At the PBEsol on HSE06 geometries level, the Sc–Zr complex (ScHf–ZrHf) in polar orthorhombic hafnium(IV) oxide (space group Pca2_1) (charge 0, spin 1/2, about C1 symmetry, nucleus: O with 3 Hf at 2.04 to 2.16 Å, 2.74 Å from the atom with the most spin) (remark: the electron may be partly the host's own) shows a ¹⁷O isotropic hyperfine coupling constant of -3.50 MHz, an anisotropic part b of the ¹⁷O hyperfine interaction (A∥ = a_iso + 2b) of -5.13 MHz, a ¹⁷O quadrupole coupling constant of 2.01 MHz and a Voronoi spin population of the atom of 0.031 electrons.
At the r2SCAN on HSE06 geometries level, the N–vacancy complex (NO–VO) in θ-aluminum(III) oxide (charge 0, spin 1/2, on the O site with 3 Al at a mean 1.83 Å and the O site with 4 Al at a mean 1.93 Å, about Cs symmetry, nucleus: O with 3 Al at 1.76 to 1.88 Å, 3.19 Å from the atom with the most spin, mean of 2 alike) (remark: this charge is never the stable one; in a test radical the isotropic part was over 25% off the all-electron value) shows a ¹⁷O isotropic hyperfine coupling constant of -13.9 MHz and an anisotropic part b of the ¹⁷O hyperfine interaction (A∥ = a_iso + 2b) of -2.84 MHz.
According to DD-PBE0 on HSE06 geometries, an Au dopant on a Zr site (AuZr) in monoclinic zirconium(IV) oxide (charge -2, spin 1/2, about C1 symmetry, nucleus: O with 4 Zr at 2.11 to 2.28 Å, 4.49 Å from the atom with the most spin) has a ¹⁷O isotropic hyperfine coupling constant of -4.47 MHz, an anisotropic part b of the ¹⁷O hyperfine interaction (A∥ = a_iso + 2b) of -1.58 MHz, a ¹⁷O quadrupole coupling constant of -0.72 MHz and a Voronoi spin population of the atom of 0.010 electrons.